First-principles data

compound	space group	case	method	remark	result
sphalerite-type Ga0.75Sc0.25N with La occupying 8.33% of the cation sublattice	-	no applied stress, one SQS realization with cell contents Ga32Sc12La4N48	DFT-LDA	not checked against measurements	energy referenced to the wurtzite polymorph 57.2 meV per formula unit
non-crystalline In–Ga–Zn oxide with [In]:[Ga]:[Zn] = 3:2:1	-	O atom (bonded to 1 In and 2 Ga; 3.38 Å from the defect) at interstitial H (charge +1; as a hydroxyl; nearest metals In at 2.6 Å, Ga at 2.6 Å, In at 2.8 Å, In at 3.1 Å and In at 3.1 Å)	HSE06 on r2SCAN geometries	such values missed their lab check; a learned potential made the glass; includes a lasting rearrangement of the glass	¹⁷O NMR quadrupolar coupling parameter C_Q 6.27 MHz
amorphous GaZnO_x (Ga/Zn = 1/1)	-	Ga atom (bonded to 4 O at 1.83 to 1.87 Å) (the higher in coupling of 2 such), defect-free quenched configuration #2	LAK on r2SCAN geometries	such values missed their lab check; a learned potential made the glass; the sign means little, as η is near 1	C_Q(⁷¹Ga) -6.6 MHz
one Zr atom filling a single Ni vacancy 4.2 Å beneath the Al/Ni-terminated (110) facet of NiAl	-	-	rev-vdW-DF2	this method missed its lab check on pure metals	formation energy of substitutional Zr on the Ni site, referenced to solid Zr and ferromagnetic solid Ni 2.49 eV
fluorinated bixbyite In2O3(111), F areal density 3.4 × 10¹⁴ cm⁻²	-	ligand transfer F* + HCl → Cl* + HF, which hands Cl to a top In atom (originally bonded to 3 O and 3 F), periodic surface cell, 1.78 nm² in area	rev-vdW-DF2//r2SCAN+rVV10	r2SCAN+rVV10 missed its lab check on barriers; a barrierless path may exist	forward activation barrier starting from the adsorbed reactant 0.36 eV; transition-state energy relative to the separated reactants 0.20 eV; backward barrier from the adsorbed product state 1.48 eV; max_(i<j) (Ej − Ei) along the reaction path, including desorption 0.91 eV
gas-phase reaction GeH3(NH2) → GeH2 + NH3	-	-	transition-state theory on PBE0-D3(BJ)	not checked against measurements	log10 of the high-pressure-limit rate constant in s⁻¹ at 200 °C -11.9; log10 of the high-pressure-limit rate constant in s⁻¹ at 300 °C -7.4; log10 of the high-pressure-limit rate constant in s⁻¹ at 400 °C -4.3
MoNi3	Pmmn	(111) top surface, current in that plane and perpendicular to [10-1], single crystal with fully diffuse surfaces, with the a axis shorter than b	r2SCAN + a Boltzmann size-effect model	not checked against measurements; its bulk resistivity comes from a calculation that missed its lab check	resistivity of a 5 nm wide square wire at 295 K 37.8 uOhm cm; resistivity of a 10 nm wide square wire at 295 K 29.3 uOhm cm; resistivity of a 20 nm wide square wire at 295 K 25.0 uOhm cm
monoclinic (P21/c) Hf0.5Zr0.5O2 with Ga on 6.25% of the cation sites and compensating vacancies on 1.56% of the O sites	-	clamped to the polar phase's (001) plane at -3% biaxial strain, in its own lowest orientation, one quasi-random Hf15Zr15Ga2O63 cell	r2SCAN+rVV10	not checked against measurements	mean static dielectric constant at fixed strain 17.6; static permittivity normal to the film at fixed strain, with its long axis along the film's normal and its twofold axis in the film's plane 15.5; direction-averaged optical permittivity 4.72; minimum principal value of the static relative permittivity tensor at fixed strain 15.0; intermediate principal static dielectric constant (strain-clamped) 18.2; highest principal static relative permittivity at constant strain 19.5